Computed values

r2SCAN+rVV10//rev-vdW-DF2 gives SiH3I* → SiH3* + I* on the Si-terminated C54-TiSi2(111) surface (remark: the same calculation in rev-vdW-DF2 missed its lab check; a pose with a barely broken bond is lower; it probably has a faster way to split) an energy barrier for the surface reaction from the adsorbed initial state of 0.32 eV.
rev-vdW-DF2 gives the elementary step CH3CH2CH2CH2* + * → CH3CH2CH2CH* + H* on Ni(111) (remark: this method missed its lab check) an energy barrier for the surface reaction from the adsorbed initial state of 0.44 eV.
rev-vdW-DF2 gives scission of surface-bound SiCl(CH3)3 into surface-bound SiCl(CH3)2 and CH3 on Mo(110) (remark: this method missed its lab check; the path may rise further; only an estimate, as no saddle converged; a reactant or product has no intact minimum; further bonds break past the saddle) an energy barrier for the surface reaction from the adsorbed initial state of 0.42 eV and a transition-state energy relative to the gas-phase reactant of -0.26 eV.
optB88-vdW//rev-vdW-DF2 gives the elementary step CH3NH2* + * → CH2NH2* + H* on Ru(10-11) (remark: the same calculation in rev-vdW-DF2 missed its lab check) an energy barrier for the surface reaction from the adsorbed initial state of 0.68 eV and a transition-state energy relative to the gas-phase reactant of -0.76 eV.
r2SCAN+rVV10//rev-vdW-DF2 predicts that the CH3CHCHCH* → CH3CCHCH* + H* step on the Si-terminated PtSi(011) slab (axes b < a < c) (remark: the same calculation in rev-vdW-DF2 missed its lab check; the barrier may be too low, as DFT didn't follow the whole path) has an energy barrier for the surface reaction from the adsorbed initial state of 1.39 eV.
optB88-vdW//rev-vdW-DF2 predicts that the reaction B2* → 2 B* on Al-terminated θ-CuAl2(001) (remark: the same calculation in rev-vdW-DF2 missed its lab check; the saddle has no imaginary mode on a rigid slab; the surface itself rearranges; the barrier may be too low, as DFT didn't follow the whole path) has an energy barrier for the surface reaction from the adsorbed initial state of 1.01 eV.
r2SCAN+rVV10//rev-vdW-DF2 predicts that the reaction Ti(CH3)2(Cp)* → Ti(CH3)2* + (Cp)* on Al-terminated Al3Ti(110) (remark: the same calculation in rev-vdW-DF2 missed its lab check; may include the slab's own magnetism; only an estimate, as no saddle converged) has an energy barrier for the surface reaction from the adsorbed initial state of 1.39 eV.
rev-vdW-DF2 predicts that scission of surface-bound CHC(O)CF(O)O into surface-bound CHCO and OCFO on Cu(111) (remark: this method missed its lab check) has an energy barrier for the surface reaction from the adsorbed initial state of 0.49 eV.
r2SCAN+rVV10//rev-vdW-DF2 gives the reaction chd* → cyclo[CH2CHCHCHCHCH]* + H* on Ru/Si-terminated CsCl-type RuSi(110) (chd: 1,3-cyclohexadiene) (remark: the same calculation in rev-vdW-DF2 missed its lab check) an energy barrier for the surface reaction from the adsorbed initial state of 0.97 eV and a transition-state energy relative to the gas-phase reactant of -0.70 eV.
r2SCAN+rVV10//rev-vdW-DF2 gives scission of CH3C(N)NC(CH2)CH2* into CH2C(CH2)NC(CH2)N* and H* on the (100) face of the δ phase of Ni2Si terminated by Ni (axes b < a < c) (remark: the same calculation in rev-vdW-DF2 missed its lab check) an energy barrier for the surface reaction from the adsorbed initial state of 1.18 eV.
RPBE//rev-vdW-DF2 predicts that *CHNH2 → *NH2 + *CH on the Si-terminated (10-12) facet of TaSi2 (remark: the surface itself rearranges) has an energy barrier for the surface reaction from the adsorbed initial state of 0.87 eV.
optB88-vdW//rev-vdW-DF2 gives the reaction CH3CHCHC* → CH3CCHC* + H* on Co(0001) (remark: the same calculation in rev-vdW-DF2 missed its lab check) an energy barrier for the surface reaction from the adsorbed initial state of 0.51 eV.